When free-standing monolayer MoSSe (Janus 2H) is calculated with hybrid DFT (HSE06) (remark: such values missed their lab check), the valence band maximum relative to the vacuum level is -6.07 eV. When an O atom (neighbours Zn at 1.96 Å (which has 4 O), Ga at 1.99 Å (3 O), Zn at 2.00 Å (4 O), Zn at 2.09 Å (4 O); 3.05 Å from the defect) at an O vacancy (charge 0; the missing O was bonded to 1 In, 1 Ga and 1 Zn; nearest metals Ga at 1.5 Å, Zn at 1.7 Å, In at 2.4 Å, Zn at 3.2 Å and In at 3.7 Å) in amorphous In-Ga-Zn oxide (In:Ga:Zn = 5:1:6) is calculated with r²SCAN ΔSCF (remark: not checked against measurements; a learned potential made the glass), the core-level O 1s binding-energy shift (relative to its element's mean in the defect-free film) is 0.25 eV. When gaseous MoCl5(SMe2)⁺ (singlet, cation of: pentachloro(dimethyl sulfide)molybdenum) is calculated with B2GP-PLYP-D3(BJ)//ωB97X-D3(BJ) (remark: a ground state's spin is unsure), the electronic energy of the triplet relative to the singlet is 0.73 eV. When initially clean amorphous HfO2 with 5.0 O atoms per nm² each replaced by 2 Cl (in-plane supercell area: 1.20 nm2) is calculated with HSE06//r²SCAN+rVV10 (remark: a rebuilt layer, which a real surface needn't reach; one patch of a glass that a learned potential made), the highest occupied level of the slab's upper half (relative to vacuum) is -8.90 eV and the lowest unoccupied level of the slab's upper half (relative to vacuum) is -3.86 eV. When the reaction [C4H7O2]* + MoO2Cl2 → Cl* + [C4H7O2]MoO2Cl* at a full inhibitor layer of butanoic acid (bound by nPrCOOH + OH* → C4H7O2* + H2O; 4.5 per nm²) on amorphous Al2O3 with 7.2 OH per nm² (1.11 nm² cell) is calculated with r²SCAN+rVV10 (remark: not checked against measurements; an unconfirmed saddle; one patch of a glass that a learned potential made; the slab has a lower form), the transition-state energy (relative to the separated reactants) is 0.74 eV and the activation barrier (from the adsorbed state) is 1.21 eV. When the gas-phase dissociative ionization e⁻ + AlCl(OiPr) → AlCl + OiPr⁺ (rearranged) + 2 e⁻ is calculated with B2GP-PLYP-D3(BJ)//ωB97X-D3(BJ) (remark: not checked against measurements), the thermochemical threshold energy at 0 K is 8.55 eV. When the gas-phase dissociation SeOBr⁻ → SeBr⁻ + O is calculated with ωB97M-V//ωB97X-D3(BJ) (remark: not checked against measurements; a ground state's spin is unsure), the dissociation energy at 0 K is 3.60 eV. When the surface reaction N2H4(ads) → 2 NH2(ads) on Ru(0001) with 1.9 preadsorbed acetylacetonate ligands per nm² (1.59 nm² cell, acac: acetylacetonate) is calculated with rev-vdW-DF2 (remark: this method missed its lab check on clean surfaces' barriers), the activation barrier from the adsorbed reactant is 0.64 eV and the reverse activation barrier from the separately adsorbed products is 1.71 eV. We ran transition-state theory on r²SCAN+rVV10 on the reaction Si-CH3 + HF → Si-F + CH4 of one molecule with one Si-CH3 bond in hydrogenated a-SiC containing 42 atom % H (Si40C44H60 supercell) (at a representative 1.86 Å Si–C bond, with the attacked Si coordinated by 4 C, and the leaving C by 3 H and 1 Si at 107°, 113° and 114° to that bond) (remark: not checked against measurements; the glass is a bond-switching model; other bonds change too; no tunnelling or back reaction) and found that its log10 of the prefactor in s⁻¹ (including the zero-point term, 900 °C) is 12.6. When the (Nb_Sn + N_O) complex in rutile stannic oxide (charge 0, atom: Nb with 1 N at 1.86 Å and 5 O at 2.02 to 2.19 Å, part of the defect) is calculated with PBEsol ΔSCF on r²SCAN geometries (remark: such values missed their lab check, which had only other elements; less sure, as charge may have moved towards the hole), the core-level Nb 3d binding-energy shift (relative to Nb on Sn's site at charge +1) is -1.20 eV. We ran PW6B95-D3(BJ)//ωB97X-D3(BJ) on an intermediate of the gas-phase ligand exchange Ta(CH3)3Cl2 + AlH3 → TaH(CH3)2Cl2 + AlH2(CH3) (singlet, with both the old and the new bonds) (remark: not checked against measurements) and found that its enthalpy at 298 K relative to the separated reactants is -77.5 kJ/mol. When the reaction Si-N + HF → Si-F + H-N of one molecule with one Si-N bond in silicon-rich hydrogenated amorphous silicon nitride (SiN:H) with 13% H (modelled as Si52N56H16) (at one 1.71 Å bond picked as typical, with the attacked Si bonded to 1 H and 3 N, and the leaving N to 3 Si at angles of 115° and 118° to the bond) is calculated with rev-vdW-DF2 on r²SCAN+rVV10 geometries (remark: not checked against measurements; the glass is a bond-switching model), the energy of the molecule beside the bond before it reacts (relative to the free gas and the empty glass) is -0.03 eV. When aluminum atoms randomly occupying tantalum lattice sites in tantalum mononitride (TaN) (space group Fm-3m) (defect-to-lattice-site ratio 12.0:100, corresponding to 24% of the tantalum positions) is calculated with r²SCAN on PBEsol geometries (remark: the perfect host distorts too), the density of states at the Fermi level is 0.24 states/(eV atom). We ran HSE06 + Boltzmann transport with a constant relaxation time on Al1 C1 La3 (space group Pm-3m) (r2SCAN lattice parameters and atomic positions) (remark: the same calculation in r2SCAN missed its lab check on Hall coefficients for a constant mean free path) and found that its ordinary weak-field Hall coefficient at 295 K (negative if electron-like) is 10.9 ×10⁻¹⁰ m³/C. We ran r²SCAN ΔSCF on the (O_i + Si_Zr) complex in monoclinic zirconium dioxide (space group P21/c) (charge -2, on the O site with 3 Zr at 2.05 to 2.16 Å, atom: Si with 4 O at 1.63 to 1.68 Å, part of the defect) (remark: such values missed their lab check; the frozen core may make Si's shifts 10 to 20% too large) and found that its core-level Si 2p binding-energy shift (relative to Si on Zr's site at charge 0) is -0.50 eV, its initial-state part of the Si 2p shift (relative to Si on Zr's site at charge 0) is -0.53 eV and its final-state (screening) part of the Si 2p shift (relative to Si on Zr's site at charge 0) is 0.03 eV. When a bismuth-for-aluminum substitution in wurtzite AlN (space group P6$_3$mc, No. 186) (electrically neutral) is calculated with DFT (r2SCAN), the displacement of Bi from the lattice site is 0.06 Å.